Crystal	Case	Functional	Remark	Desorption energy of the etch product [eV]
fluorinated monoclinic HfO2(-111), with 18.3 F per nm²	reaction Hf(PEt3)* + 4 F* → Hf vacancy + HfF4(PEt3)(g) at a top Hf atom (originally bonded to 6 F; already out on the surface, 6.3 Å from its lattice site), in a rebuilt form of the surface, 1.31 nm² cell	HSE06-D3(BJ)//r2SCAN+rVV10	not checked against measurements; the surface has many rebuilt forms, and lower ones may exist; the surface is metastable, as it has a lower form	3.50